PBEsol+DMFT run on Rb₂NbCl₆ in Fm3̄m, neutral Heᵢ, 36-atom cell finished: long-time d-shell moment in the paramagnet (maximum over sites) = 0.914 μB, largest instantaneous d-shell magnetic moment = 1.595 μB
HSE run on Ca3Al3Si2TaO14 in P321, Cd substituting for Al, 1 in 9 finished: cell parameter a = 8.089 Å, unit-cell edge length c = 4.956 Å, doped-site bond distance d_avg, averaged over the 4 nearest neighbours = 2.114 Å, relative variation of the volume per atom = 2.185 %